First-principles data

Calculations on ordered In₁.₅Al₀.₅Se₃ in Cm, monoclinic with DFT-LDA (remark: doubtful: the gap is so narrow that the bands may be inverted) yield an electron effective mass m* of 0.31 m_e.

Calculations on Nb₅Cr in Cmmm, orthorhombic with r²SCAN+rVV10 yield a volume per atom of 16.8 Å³ per atom.

With DFT-LDA, we obtain for AgHg₂GaTe₄ in I4̄2m, tetragonal a bulk modulus B of 50 GPa.

Calculations on ordered Mg₀.₅Cd₀.₅SnP₂ in I4̄, tetragonal with r²SCAN+D3(BJ)-ATM yield an electron effective mass m* of 0.13 m_e.